Calculated properties

r2SCAN+U run on Li4CoPoO6 (space group C2) finished: magnetic moment = 0.00 μB/atom
r2SCAN+U run on K3MgPu2O9 (space group Cm) finished: magnetic moment = 0.07 μB/atom
r2SCAN run on PdCrO4 (space group Cmmm) finished: magnetic moment = 0.00 μB/atom
r2SCAN run on Nb6MnCu (space group I4/mmm) finished: magnetic moment = 0.00 μB/atom
r2SCAN run on Mn1 N6 Na3 Np2 (space group C2/m) finished: magnetic moment = 0.00 μB/atom
r2SCAN run on Cr1 Ir1 Mn1 Si1 (space group F-43m) finished: magnetic moment = 0.50 μB/atom
r2SCAN run on Ca2Mn2P2N (space group C2/m) finished: magnetic moment = 0.00 μB/atom
r2SCAN run on Ag2 S1 Y6 (space group P21/c) finished: magnetic moment = 0.18 μB/atom
r2SCAN run on Ga2 Mn1 Ni3 (space group P4/mmm) finished: magnetic moment = 0.00 μB/atom
r2SCAN+U run on Ni1 O6 Rh1 Y2 (space group P21/c) finished: magnetic moment = 0.10 μB/atom
r2SCAN+U run on Co2P2O7·2H2O (space group P21/c) finished: magnetic moment = 0.00 μB/atom
r2SCAN+U+rVV10 run on Na2PbVCl6 (space group R3) finished: magnetic moment = 0.30 μB/atom